[r2SCAN] Nb (space group Im-3m), free-standing 0.67 nm thick (111) film, 7 atomic layers (remark: magnetic here, unlike the bulk, perhaps spuriously; functionals differ widely on its moments): N(EF) = 0.810 states/(eV atom)
[r2SCAN] Ga-Zn-O in the amorphous phase (Ga:Zn at. ratio 5:1), O atom (bonded to 2 Ga and 1 Zn; 3.34 Å from the defect) at interstitial H (charge +1; as a hydroxyl; nearest metals Ga at 2.3 Å, Ga at 2.4 Å, Ga at 2.5 Å, Ga at 2.5 Å and Ga at 3.1 Å) (remark: not checked against measurements; a learned potential made the glass; without the cell's charged background, about 0.2 eV higher per unit of positive charge; with the core hole its sign may differ): initial-state contribution to the O 1s binding energy shift from the average over O atoms in the defect-free film = -0.56 eV, initial-state O 1s core-level binding energy shift relative to the same atom in the defect-free structure = -0.35 eV